Be2Mg2SeTe3 [R3m] | PBEsol | stiffness matrix element C13 29.10 GPa | stiffness matrix element C33 100.8 GPa | stiffness matrix element C44 11.45 GPa | Poisson's ratio (Hill) 0.329 | polycrystalline longitudinal sound velocity 4.142 km/s | transverse sound velocity vt of the polycrystalline aggregate 2.091 km/s
Hf3SeS4Te [P1, no. 1] | r2SCAN+D3(BJ) | effective mass of electrons 0.54 m_0
TiGeO4 [I-4m2, no. 119] | PBEsol (remark: without LO-TO splitting) | highest optical phonon frequency at Γ 743 cm^-1
NbAlO4 [P2/c, no. 13] | r2SCAN | Hill shear modulus 96.30 GPa | Young's modulus (Voigt–Reuss–Hill average) 252.2 GPa | Poisson's ratio (Hill) 0.309 | polycrystalline longitudinal sound velocity 8.290 km/s | transverse sound velocity vt of the polycrystalline aggregate 4.355 km/s
ZrSn2SiO6 [R3, no. 146] | HSE06 | calculated energy gap 2.9 eV
akimotoite (MgSiO3) [R-3, no. 148], ε_[1-100] = +0.75%, uniaxial | HSE06 | calculated minimum direct energy gap 8.159 eV [experimental value: unstrained MgSiO3 (enstatite, Pbca): band gap 8.8 eV (300 K, normal-incidence specular reflectance)]
AlCu2Sr [C2/m, no. 12] | PBEsol | maximum zone-centre vibrational frequency of the computational cell 329.4 cm^-1
Al5RhTi [P4/mmm, no. 123] | PBEsol | min. optical phonon freq. at Γ (imag. as negative) 163.6 cm^-1 | basal-plane ρe-ph at 300 K 14.62 μΩ·cm | c-axis ρe-ph at 300 K 21.74 μΩ·cm | total EPC strength λ 0.374 | mean free path of electrons at 300 K 9.534 nm
NbPd2Al [P4/mmm], at 8 GPa | LDA | min. optical phonon freq. at Γ (imag. as negative) 128.1 cm^-1
Gd2Ni2Si5Ge [Amm2] | PET-OMat-S (machine-learned potential) (remark: without LO-TO splitting) | highest optical phonon frequency at Γ 379 cm^-1
Al2Cu2PtIrHf2 [P-4m2, no. 115] | PBEsol | bulk elastic modulus 181 GPa
InGaBSb3 [Cc] | r2SCAN | ⟨dNN⟩ (B site, 4-fold coordination) 2.326 Å